DFT results

Crystal & Symmetry & Theory & Bulk modulus [GPa] \\
\hline
Ta6S & P-1 & SevenNet-l3i5 (machine-learned potential) & 197 \\
hexagonal Pd₅Cu & P-6m2, hexagonal & SevenNet-0 (machine-learned potential) & 159 \\